DFT results

Compound; Space group; Case; Theory; Result
Tl2ZnI4; P21; -; HSE06; computed least direct gap 3.55 eV
KPbO2F; P4/mbm; -; r2SCAN; "density 6.31 g/cm³; energy above competing phases 114 meV/atom; cohesive energy 3.68 eV/atom"
KPd2P2; P4/mmm; treated as non-magnetic; r2SCAN+rVV10; "density 5.97 g/cm³; cohesive energy 3.88 eV/atom; states at Fermi level 0.567 per eV per atom"
CoScO3; Pnma; -; PBE; energy of formation -2.24 eV/atom
Nb7S12; Pm; -; PBE; "density 4.85 g/cm³; energy above competing phases -3 meV/atom; cohesive energy 5.66 eV/atom; states at Fermi level 0.30 per eV per atom"
Rb2PbMgCl6; Fm-3m; -; r2SCAN+rVV10; "density 3.47 g/cm³; energy above competing phases 45 meV/atom; cohesive energy 3.46 eV/atom"
Ni2SBr2; P-3m1; -; r2SCAN+rVV10; computed least direct gap 1.83 eV
K2CuPd2O4; Cm; -; r2SCAN; volume 13.5 Å³/atom
Eu2O2(SO4); C2/c; -; PBE; computed band gap 0.00 eV
Cs4PdTe2; R-3m; -; HSE06; computed least direct gap 2.25 eV
ZrS; P4/nmm; -; PBE; net moment 0.00 μB/atom
Ca3SiH2; Cmcm; -; r2SCAN; computed least direct gap 0.59 eV